Computed values

[DFT (PBEsol)] AlNbO4 (aluminum orthoniobate) in P-4m2, #115: mean clamped-ion dielectric constant = 6.127, lowest optical-branch frequency at the BZ center (negative for an imaginary mode) = 29.28 cm-1
[DFT (PBE)] Cs2O in R-3m, -2% biaxial strain in the (0001) plane (remark: doubtful): mean clamped-ion dielectric constant = 4.689
[DFT (PBEsol)] ZrSiC2 in R3m, #160, +3.6% biaxial strain parallel to (0001) (remark: doubtful): mean clamped-ion dielectric constant = 13.71, n_avg (long-wavelength limit, mean over directions) = 3.702
[DFT (PBEsol)] CuZn2GaS4 in I-42m, -1.5% uniaxial strain along [001] (remark: doubtful): mean clamped-ion dielectric constant = 7.168, n_avg (long-wavelength limit, mean over directions) = 2.677
[DFT (PBEsol)] In2AlP2As in Cm, +2% uniaxial strain along [010], other dimensions held (remark: doubtful): mean clamped-ion dielectric constant = 11.41, n_avg (long-wavelength limit, mean over directions) = 3.378
[PBE+D3(BJ)] HfPtS2Se2 in Pm, #6 (remark: doubtful): mean clamped-ion dielectric constant = 15.08, n_avg (long-wavelength limit, mean over directions) = 3.883
[DFT (PBE)] β-trilithium nitride in P6_3/mmc, #194, +1.5% biaxial strain parallel to (10-10): mean clamped-ion dielectric constant = 5.383, n_avg (long-wavelength limit, mean over directions) = 2.320 [experimental value: unstrained Li3N (P6/mmm): refractive index = 2.12 (at 589 nm)]
[DFT (PBEsol)] tetragonal barium metatitanate, uniaxially strained by +1.6% along [001]: mean clamped-ion dielectric constant = 5.769, n_avg (long-wavelength limit, mean over directions) = 2.402, linear birefringence (e-ray index minus o-ray index) = -0.229 [experimental value: unstrained BaTiO3 (P4mm): electronic permittivity = 5.76 (approximate, square of visible refractive index 2.4), refractive index = 2.365 (at 546 nm), size of the birefringence = 0.07 (single crystal)]
[DFT (PBE)] In2GaAl3N6 in P3m1, at 2.5 GPa (remark: doubtful): mean clamped-ion dielectric constant = 5.968, n_avg (long-wavelength limit, mean over directions) = 2.443
[DFT (PBEsol)] rock-salt thallium monoiodide: mean clamped-ion dielectric constant = 6.630, n_avg (long-wavelength limit, mean over directions) = 2.575, linear birefringence (e-ray index minus o-ray index) = 0.000 [experimental value: TlI (Cmcm): electronic permittivity = 7.7 (square of refractive index, labelled sodium D line), refractive index = 2.78 (at 589 nm, 298 K)]
[DFT (PBEsol)] SnGeSi2O8 in Pm, #6: mean clamped-ion dielectric constant = 4.052
[DFT-LDA] Zr3N4 (trizirconium tetranitride) in I-43d, #220: mean clamped-ion dielectric constant = 7.345
[DFT (PBEsol)] Sr3ZrSn2O9 in Pmm2: mean clamped-ion dielectric constant = 4.399, n_avg (long-wavelength limit, mean over directions) = 2.097
[DFT (PBEsol)] InAl3P2As2 in Pmm2, +3% biaxial strain in the (010) plane, other dimensions held (remark: doubtful): mean clamped-ion dielectric constant = 10.25
[PBE+D3(BJ)] CdSnO2 in I4mm, #107, same cell size and shape as MgSnO2 (remark: doubtful): mean clamped-ion dielectric constant = 5.617, n_avg (long-wavelength limit, mean over directions) = 2.370
[DFT (PBEsol)] wurtzite cadmium monosulfide, uniaxially strained by -1% along [11-20] (remark: doubtful): mean clamped-ion dielectric constant = 6.286, n_avg (long-wavelength limit, mean over directions) = 2.507 [experimental value: unstrained CdS (P63mc): electronic permittivity = 5.27 (298 K), refractive index = 2.5 (average index)]